Simulation summary

hydroxylated m-ZrO2(-111) at a bridging OH coverage of 4.5 nm⁻², surface Zr atom (bonded to 2 H and 6 O; 1.7 Å below the adsorbate-free surface's top heavy atom) beside intact adsorbed SiH3(NiPr2), surface coverage 0.75 nm⁻²
functional: r2SCAN ΔSCF on r2SCAN+rVV10 geometries
remark: its lab check passed, but had no case like this; its calibration, in a metal, may not carry over; a bond of the surface opens; less sure for a transition metal in a compound
Zr 3d5/2 BE (vs. E_vac of the adsorbate-free surface, one-point calibration to experiment): 185.63 eV

fluorinated monoclinic HfO2(-111) with a surface F density of 18.3 × 10¹⁴ cm⁻², Zr atom (bonded to 4 N, and to 2 F of the surface) of intact adsorbed Zr(NMe2)4, surface coverage 0.76 nm⁻²
functional: r2SCAN ΔSCF on r2SCAN+rVV10 geometries
remark: its lab check passed, but had no case like this; the surface is metastable, as it has a lower form; its calibration, in a metal, may not carry over; a bond of the surface opens; less sure for a transition metal in a compound
Zr 3d5/2 BE (vs. E_vac of the adsorbate-free surface, one-point calibration to experiment): 187.80 eV

pristine (010) facet of Pnma NiSi (smallest lattice constant b), Zr atom (bonded to 4 N, and to Ni and Si of the surface) of intact adsorbed Zr(NEtMe)4, surface coverage 0.44 nm⁻²
functional: r2SCAN ΔSCF on r2SCAN+rVV10 geometries
remark: its lab check passed, but had no case like this; the thin slab distorts; the surface is metastable, as it has a lower form; partly dissociated, with a bond stretched by over 18%; its calibration, in a metal, may not carry over; less sure for a transition metal in a compound
Zr 3d5/2 binding energy (referenced to the Fermi level, calibrated to one measured line): 180.70 eV